DFT results

Within r2SCAN+D3(BJ), zincblende CdS (space group #216) (uniaxial strain ∥ [001]: -1%) is found to have a strain energy Es of 0.215 meV/atom and an axial stress under uniaxial loading (tensile positive) of -0.239 GPa.